Simulation summary

Formula; System; Theory; Remark; Thermochemical threshold energy at 0 K [eV]
dissociative ionization of gaseous CH2SiH3 by electron impact to give rearranged SiH3CH⁺, neutral H and 2 outgoing electrons; parent molecule: silylmethyl radical; PBE0-D3(BJ)//ωB97X-D3(BJ); not checked against measurements; 11.01
the gas-phase dissociative electron attachment e⁻ + CH2=CF → CF + CH2⁻; parent molecule: 1-fluorovinyl radical; r2SCAN-D4//ωB97X-D3(BJ); not checked against measurements; 4.83
gas-phase dissociative electron attachment e⁻ + Ta(vinyl)Cl4 → Ta(vinyl)Cl3⁻ (rearranged) + Cl; -; r2SCAN-D4//ωB97X-D3(BJ); not checked against measurements; 1.68
gas-phase dissociative electron attachment e⁻ + Al(vinyl)Cl2 → Al(vinyl)Cl + Cl⁻; -; ωB97M-V//ωB97X-D3(BJ); not checked against measurements; 1.62
gas-phase dissociative electron attachment e⁻ + GeHMeCl2 → GeHMeCl⁻ + Cl; -; B2GP-PLYP-D3(BJ)//ωB97X-D3(BJ); not checked against measurements; 2.10
the gas-phase dissociative ionization e⁻ + FeI2(CO)4 → FeI2(CO)3 + CO⁺ + 2 e⁻; -; B2GP-PLYP-D3(BJ)//ωB97X-D3(BJ); "not checked against measurements; a ground state's spin is unsure"; 15.59
gas-phase ion-pair formation e⁻ + InCl3(py) → InCl2(py)⁺ + Cl⁻ + e⁻; py: pyridine; r2SCAN-D4//ωB97X-D3(BJ); not checked against measurements; 6.94
gas-phase ion-pair formation e⁻ + Mo(EtCp)(CO)2 → Mo(CO)2⁺ + EtCp⁻ + e⁻; -; r2SCAN-D4//ωB97X-D3(BJ); not checked against measurements; 9.94
gas-phase DEA reaction H2O2 + e⁻ → HO2⁻ + H; parent molecule: hydrogen peroxide; CCSD(T)//ωB97X-D3(BJ); not checked against measurements; 2.65
gas-phase ion-pair formation e⁻ + SnCl2(OMe) → SnCl2⁻ + OCH3⁺ (rearranged) + e⁻; -; ωB97M-V//ωB97X-D3(BJ); not checked against measurements; 6.84
gas-phase dissociative ionization e⁻ + MoCpBr2 → MoBr2⁺ + Cp + 2 e⁻; -; r2SCAN-D4//ωB97X-D3(BJ); not checked against measurements; 12.01
gas-phase electron-impact dissociative ionization ReI + e⁻ → Re⁺ + I + 2e⁻; -; PBE0-D3(BJ)//ωB97X-D3(BJ); "not checked against measurements; includes a large, rough spin-orbit shift; a ground state's spin is unsure"; 9.81
gas-phase DEA reaction AlHFCl + e⁻ → AlFCl⁻ + H; -; ωB97M-V//ωB97X-D3(BJ); not checked against measurements; 1.37
OH⁻ formation from gaseous WF2(OH) by electron-induced ion-pair dissociation, leaving WF2⁺; -; B2GP-PLYP-D3(BJ)//ωB97X-D3(BJ); "not checked against measurements; a ground state's spin is unsure"; 11.15
RuF5⁺ formation from gas-phase RuF6 (e⁻ + RuF6 → RuF5⁺ + F + 2e⁻); -; PBE0-D3(BJ)//ωB97X-D3(BJ); not checked against measurements; 13.84
IrFCl⁺ formation from gas-phase IrFCl2 (e⁻ + IrFCl2 → IrFCl⁺ + Cl + 2e⁻); -; PBE0-D3(BJ)//ωB97X-D3(BJ); not checked against measurements; 12.64
gas-phase dissociative ionization e⁻ + Zr(iPr)Cl3 → ZrCl3⁺ + iPr + 2 e⁻; -; PBE0-D3(BJ)//ωB97X-D3(BJ); not checked against measurements; 10.41
dissociative ionisation of gas-phase S2F2 by electron impact, giving SF⁺, neutral SF and 2 outgoing electrons; parent molecule: disulfur difluoride; ωB97M-V//ωB97X-D3(BJ); not checked against measurements; 13.46
the gas-phase dissociative ionization e⁻ + PI → P⁺ + I + 2 e⁻; -; ωB97M-V//ωB97X-D3(BJ); not checked against measurements; 12.38
gas-phase electron-impact dissociative ionization WSCl3 + e⁻ → Cl⁺ + WSCl2 + 2e⁻; -; B2GP-PLYP-D3(BJ)//ωB97X-D3(BJ); "not checked against measurements; a ground state's spin is unsure"; 16.88
the gas-phase dissociative ionization e⁻ + CHCl → CCl⁺ + H + 2 e⁻; -; B2GP-PLYP-D3(BJ)//ωB97X-D3(BJ); "this method's mean absolute error is over its lab check's limit; a ground state's spin is unsure"; 12.14
the gas-phase dissociative electron attachment e⁻ + In(EtCp)Me → In(EtCp) + CH3⁻; -; ωB97M-V//ωB97X-D3(BJ); not checked against measurements; 0.19
gas-phase dissociative ionization e⁻ + GaMe2(iPr) → GaMe2 + iPr⁺ + 2 e⁻; -; ωB97M-V//ωB97X-D3(BJ); not checked against measurements; 10.05
gas-phase ion-pair formation e⁻ + CuCl(C2Me2) → CuCl⁻ + MeC≡CMe⁺ + e⁻; C2Me2: 2-butyne; ωB97M-V//ωB97X-D3(BJ); not checked against measurements; 9.63